First-principles data

compound & space group & case & theory & remark & result \\
\hline
Ba2SrO3 & Fddd & (102) surface, half a layer of Ba2O2 termination above BaSrO2 & r2SCAN & - & lowest empty surface level below the bottom of the conduction band 0.22 eV; mean tensile surface stress (τ11 + τ22)/2 0.8 N/m \\
BaMoOF4 & Pbcm & (001) surface, half a layer of O termination above F, from the bulk band edges & r2SCAN+U & - & CBM depth below vacuum 4.62 eV \\
NiAs-type magnesium telluride & - & Zn-on-Mg substitution (ZnMg), in the growth regime where the defect forms most readily & r2SCAN+rVV10 with HSE06 band edges & - & formation energy with the Fermi level at midgap 0.81 eV \\
AgZrO(AsO4) & C2/c & (100) surface, O termination above O and AgZrOAs, from the bulk band edges & r2SCAN & - & ionization potential (IP) 6.53 eV \\
corundum (alumina) & - & Cl–O complex (Cl_{O}–O_{i}) & HSE06 & the host may rearrange around Cl_O(-1) & binding energy of the complex (> 0 is attractive) for Fermi level at the conduction band minimum 0.63 eV \\
WC-type tantalum nitride & - & dilute-limit Cu incorporation & r2SCAN & it replaces Ta & ΔH_soln (at solute saturation) 2.68 eV; volume change -1.8 Å³ per solute atom \\
BaSrO2 & R-3m & La on Sr's site, in the growth that favours it most & r2SCAN with HSE06 band edges & - & defect formation energy ΔHD,q (q = +1, EF = EV) -3.85 eV; defect formation energy ΔHD,q (q = 0, EF = EV) 0.14 eV \\
Mn3Al9Si & P63/mmc & (10-11) surface, ending in Si over Al and, on the other side, ending in Al over 2 Mn & r2SCAN & - & averaged surface energy E_surf 1.54 J m⁻²; average tensile surface stress (τ11 + τ22)/2 1.6 N/m \\